Computed values

Within transition-state theory on PBEsol, a single Bi adatom at an A step (with a square microfacet) of Ru(0001) (remark: the same calculation in r2SCAN+rVV10 missed its lab check on barriers) is found to have a rate per path of descending the step by a hop (25 °C) of 31000 s⁻¹, a rate per path of descending the step by a hop (100 °C) of 1e+06 s⁻¹, a rate per path of descending the step by a hop (250 °C) of 5.2e+07 s⁻¹ and a rate per path of descending the step by a hop (400 °C) of 4.6e+08 s⁻¹.
Within transition-state theory on RPBE with r²SCAN+rVV10's prefactor, a single Ta atom adsorbed at an A-type, square-microfaceted step of Re(0001) (remark: the same calculation in r2SCAN+rVV10 missed its lab check on barriers) is found to have a rate per path of descending the step by a hop (25 °C) of 6.1e-06 s⁻¹, a rate per path of descending the step by a hop (100 °C) of 0.021 s⁻¹, a rate per path of descending the step by a hop (250 °C) of 220 s⁻¹ and a rate per path of descending the step by a hop (400 °C) of 37000 s⁻¹.
Within transition-state theory on PBEsol with r²SCAN+rVV10's prefactor, a single Fe adatom at a close-packed step of Pt(100) (remark: the same calculation in r2SCAN+rVV10 missed its lab check on barriers) is found to have a rate per path of descending the step by a hop (25 °C) of 1e-09 s⁻¹, a rate per path of descending the step by a hop (100 °C) of 2.3e-05 s⁻¹, a rate per path of descending the step by a hop (250 °C) of 2.1 s⁻¹ and a rate per path of descending the step by a hop (400 °C) of 1100 s⁻¹.
a single Nb adatom at a close-packed step of Ta(110) was studied in transition-state theory on r²SCAN+rVV10 with PBEsol's prefactor (remark: this method missed its lab check on barriers; the slab's magnetism may be an artefact), where its rate per path of descending the step by a hop (25 °C) equals 5.8e-19 s⁻¹, its rate per path of descending the step by a hop (100 °C) equals 9.2e-13 s⁻¹, its rate per path of descending the step by a hop (250 °C) equals 1.1e-05 s⁻¹ and its rate per path of descending the step by a hop (400 °C) equals 0.087 s⁻¹.